DFT results

an added In atom in a-TaN (relaxed from the largest voids, mean over sites) was studied in PBEsol on r²SCAN geometries (remark: not checked against measurements; a learned potential made the glass), where its solution energy relative to bulk In equals 1.52 eV.
One HCl molecule in a-SiCN:H (39 at.% H, Si36N22C28H54) (at one cell's lowest site, centred 2.27 Å from the nearest atom of the undisturbed glass, closest contact H to C 2.06 Å) was studied in rev-vdW-DF2 on r²SCAN+rVV10 geometries (remark: not checked against measurements; the glass is a bond-switching model; for the intact gas, which may also react with the glass), where its solution energy E_sol (gas-phase reference, negative = bound) equals -0.35 eV.
Within r²SCAN+rVV10, one H2 molecule in SiOₓ glass (x = 1.75, simulated as Si40O70) (at one cell's lowest site, centred 3.08 Å from the nearest atom of the undisturbed glass, closest contact H to O 2.72 Å) (remark: not checked against measurements; the glass is a bond-switching model) is found to have a solution energy E_sol (gas-phase reference, negative = bound) of -0.14 eV and a zero-point energy correction to the solution energy of 0.05 eV.
One Ar atom in sp²-bonded a-BN (at one cell's lowest site, centred 2.85 Å from the nearest atom of the undisturbed glass, closest contact Ar to B 3.09 Å) was studied in r²SCAN on r²SCAN+rVV10 geometries (remark: not checked against measurements; the glass is a bond-switching model; bonds of the glass change; counted from a lower form of the glass), where its solution energy E_sol (gas-phase reference, negative = bound) equals 0.04 eV.
Within PBE0-D3(BJ) on r²SCAN+rVV10 geometries, one HF molecule in a-SiBCN (8 at.% H, Si28B24N54C8H10 supercell) (at one cell's lowest site, centred 2.58 Å from the nearest atom of the undisturbed glass, closest contact H to N 1.60 Å) (remark: not checked against measurements; the glass is a bond-switching model; for the intact gas, which may also react with the glass) is found to have a solution energy E_sol (gas-phase reference, negative = bound) of -0.75 eV.
Within PBE0-D3(BJ) on r²SCAN+rVV10 geometries, one NO molecule in amorphous carbon-doped silicon oxide (SiCOH) with a methyl/Si molar ratio of two thirds (represented by Si27C18O45H54) (at one cell's lowest site, centred 3.09 Å from the nearest atom of the undisturbed glass, closest contact O to H 2.63 Å) (remark: not checked against measurements; the glass is a bond-switching model; the search can miss sites where the gas takes an electron or reacts) is found to have a solution energy E_sol (gas-phase reference, negative = bound) of -0.26 eV.
interstitial Ni in a-SiN:H with 20 at.% H (charge +3, Fermi level at mid-gap, mean over cells' lowest sites) was studied in PBEsol on r²SCAN geometries (remark: not checked against measurements; the glass is a bond-switching model; charge or spin leaves the guest in some cells; the guest binds to a flaw of the glass in some cells; this method may prefer other sites), where its solution energy relative to bulk Ni equals 5.69 eV and its incorporation energy relative to an isolated Ni atom equals 0.23 eV.
One NH3 molecule in OSG (SiCOH) with one methyl group per three Si atoms (modeled as Si30C10O55H30) (at one cell's lowest site, centred 2.63 Å from the nearest atom of the undisturbed glass, closest contact H to O 2.51 Å) was studied in PBE0-D3(BJ) on r²SCAN+rVV10 geometries (remark: not checked against measurements; the glass is a bond-switching model), where its solution energy E_sol (gas-phase reference, negative = bound) equals -0.42 eV.
One CO2 molecule in amorphous SiC:H dielectric whose H atomic fraction is 42% (represented by Si40C44H60) (at one cell's lowest site, centred 2.49 Å from the nearest atom of the undisturbed glass, closest contact O to H 2.32 Å) was studied in PBE0-D3(BJ) on r²SCAN+rVV10 geometries (remark: not checked against measurements; the glass is a bond-switching model; for the intact gas, which may also react with the glass), where its solution energy E_sol (gas-phase reference, negative = bound) equals -0.32 eV.
Within rev-vdW-DF2 on r²SCAN+rVV10 geometries, one N2 molecule in a-SiCN:H (21 at.% H, Si46N32C26H28) (at one cell's lowest site, centred 2.57 Å from the nearest atom of the undisturbed glass, closest contact N to H 2.60 Å) (remark: not checked against measurements; the glass is a bond-switching model; for the intact gas, which may also react with the glass) is found to have a solution energy E_sol (gas-phase reference, negative = bound) of -0.28 eV.
A Ge-on-Ti substitution (Ge_Ti) in TiSi2 [Fddd, No. 70] (rich limits set by the pure elements or spontaneous vacancies, ignoring other compounds) was studied in DFT-r2SCAN (remark: not checked against measurements), where its heat of solution of bulk germanium at the Ti-rich limit equals 5.08 eV and its heat of solution of bulk germanium at the Si-rich limit equals 3.49 eV.
Within PBEsol on r²SCAN geometries, an added Al atom in a-SiO2 (charge +2, Fermi level at mid-gap, mean over cells' lowest sites) (remark: not checked against measurements; a learned potential made the glass; charge or spin leaves the guest in some cells) is found to have a solution energy relative to bulk Al of 2.67 eV and an incorporation energy relative to an isolated Al atom of -1.14 eV.
Within rev-vdW-DF2 on r²SCAN+rVV10 geometries, one Kr atom in amorphous ZrO2 (at one cell's lowest site, centred 2.1 Å from the nearest atom of the undisturbed glass, closest contact Kr to O 2.70 Å) (remark: not checked against measurements; a learned potential made the glass; bonds of the glass change) is found to have a solution energy E_sol (gas-phase reference, negative = bound) of 1.67 eV.
One Kr atom in a-SiOCN (11 at.% H, Si40O40N18C10H14 supercell) (at one cell's lowest site, centred 2.99 Å from the nearest atom of the undisturbed glass, closest contact Kr to H 3.00 Å) was studied in r²SCAN on r²SCAN+rVV10 geometries (remark: not checked against measurements; the glass is a bond-switching model), where its solution energy E_sol (gas-phase reference, negative = bound) equals -0.11 eV.
an added Bi atom in a-Al2O3 (charge +1, Fermi level at mid-gap, mean over cells' lowest sites) was studied in DD-PBE0 on r²SCAN geometries (remark: not checked against measurements; a learned potential made the glass), where its incorporation energy relative to an isolated Bi atom equals 0.23 eV.
Within DFT-r2SCAN, Al on Re's site in Re [P63/mmc] (remark: not checked against measurements) is found to have a solution energy of Al relative to bulk Al of -0.17 eV.
an extra Ru atom in amorphous Ga2O3 (charge +3, Fermi level at mid-gap, mean over cells' lowest sites) was studied in DD-PBE0 on r²SCAN geometries (remark: not checked against measurements; a learned potential made the glass), where its incorporation energy relative to an isolated Ru atom equals -6.44 eV.
Within DFT-r2SCAN, a Na-on-W substitution (Na_W) in WSi2 [I4/mmm, No. 139] (remark: not checked against measurements; may not be converged with the cell's size) is found to have a defect formation energy of dissolved Na, chemical potentials fixed by bulk Na and bulk W of 4.34 eV.
one In atom dissolved in the fluorosilicate dielectric (SiOF) with 7% F (charge +2, Fermi level at mid-gap, mean over cells' lowest sites) was studied in DD-PBE0 on r²SCAN geometries (remark: not checked against measurements; the glass is a bond-switching model), where its incorporation energy relative to an isolated In atom equals 0.40 eV.
Within DD-PBE0 on r²SCAN geometries, one extra Mg atom in carbon-doped silicon oxide (SiCOH) with a 1:3 methyl-to-Si ratio (charge +2, Fermi level at mid-gap, mean over cells' lowest sites) (remark: not checked against measurements; the glass is a bond-switching model) is found to have an incorporation energy relative to an isolated Mg atom of -2.14 eV.
an added Cd atom in a-InGaZnO4 (charge +2, Fermi level at mid-gap, mean over cells' lowest sites) was studied in r²SCAN+rVV10 on r²SCAN geometries (remark: not checked against measurements; a learned potential made the glass; the glass settled further in some cells), where its solution energy relative to bulk Cd equals -2.27 eV and its incorporation energy relative to an isolated Cd atom equals -3.61 eV.
A Co-on-Nb substitution (Co_Nb) in Nb4N3 [I4/mmm, No. 139] (the lowest of the inequivalent sites) was studied in RPBE on r²SCAN geometries (remark: not checked against measurements), where its defect formation energy of dissolved Co, chemical potentials fixed by bulk Co and bulk Nb equals 2.31 eV.
Within RPBE on r²SCAN geometries, Sn on Ti's site in Ti5Si3 [P63/mcm] (the lowest of the inequivalent sites, rich limits set by the pure elements or spontaneous vacancies, ignoring other compounds) (remark: not checked against measurements) is found to have a heat of solution of bulk tin at the Ti-rich limit of 2.11 eV and a heat of solution of bulk tin at the Si-rich limit of 0.91 eV.
Within r²SCAN+rVV10 on rescaled r²SCAN geometries, interstitial Cl (Cl_i) in TiAl3 [I4/mmm, No. 139] (most stable site, Cl next to 3 Al and 2 Ti, host Al displaced off the lattice sites, Cl taken from Cl2 gas) (remark: not checked against measurements) is found to have a dissolution energy neglecting zero-point vibrations of 3.54 eV and a dissolution energy with r2SCAN zero-point correction of 3.58 eV.
an added In atom in a-Si3N4 (charge +1, Fermi level at mid-gap, mean over cells' lowest sites) was studied in r²SCAN+rVV10 on r²SCAN geometries (remark: not checked against measurements; a learned potential made the glass; the guest binds to a flaw of the glass in some cells; the glass settled further in some cells), where its solution energy relative to bulk In equals 1.23 eV and its incorporation energy relative to an isolated In atom equals -1.42 eV.
an added Ta atom in a-WSi2 (relaxed from the largest voids, mean over sites) was studied in PBEsol on r²SCAN geometries (remark: not checked against measurements; a learned potential made the glass), where its solution energy relative to bulk Ta equals -0.55 eV.
One H2O molecule in hydrogenated amorphous silicon nitride (SiN:H) with 20% H (modelled as Si44N62H26) (at one cell's lowest site, centred 2.06 Å from the nearest atom of the undisturbed glass, closest contact H to H 1.69 Å) was studied in r²SCAN on r²SCAN+rVV10 geometries (remark: not checked against measurements; the glass is a bond-switching model; for the intact gas, which may also react with the glass), where its solution energy E_sol (gas-phase reference, negative = bound) equals -0.47 eV.
an extra Co atom in amorphous HfO2 (charge +2, Fermi level at mid-gap, mean over cells' lowest sites) was studied in DFT-r2SCAN (remark: not checked against measurements; a learned potential made the glass), where its solution energy relative to bulk Co equals 0.80 eV and its incorporation energy relative to an isolated Co atom equals -3.83 eV.
Within rev-vdW-DF2 on r²SCAN+rVV10 geometries, one Kr atom in hydrogen-free a-SiOC containing 9 at.% carbon (Si42C10O64 cell) (at one cell's lowest site, centred 3.49 Å from the nearest atom of the undisturbed glass, closest contact Kr to O 3.49 Å) (remark: not checked against measurements; the glass is a bond-switching model) is found to have a solution energy E_sol (gas-phase reference, negative = bound) of -0.33 eV.
Ni on B's site in TiB2 [P6/mmm] (rich limits set by the pure elements or spontaneous vacancies, ignoring other compounds) was studied in PBEsol on r²SCAN geometries (remark: not checked against measurements; may not be converged with the cell's size), where its heat of solution of bulk nickel at the Ti-rich limit equals 1.37 eV and its heat of solution of bulk nickel at the B-rich limit equals 3.06 eV.
One CO molecule in non-crystalline SiO2 (at one cell's lowest site, centred 3.07 Å from the nearest atom of the undisturbed glass, closest contact C to O 3.04 Å) was studied in r²SCAN on r²SCAN+rVV10 geometries (remark: not checked against measurements; a learned potential made the glass), where its solution energy E_sol (gas-phase reference, negative = bound) equals -0.07 eV.
Within PBEsol on rescaled r²SCAN geometries, interstitial F (F_i) in TiAl [P4/mmm, No. 123] (most stable site, F next to 1 Al and 4 Ti, F taken from HF with release of H2) (remark: not checked against measurements; run without spin, though r2SCAN would give the crystal moments) is found to have a dissolution energy neglecting zero-point vibrations of 0.90 eV and a dissolution energy with r2SCAN zero-point correction of 0.85 eV.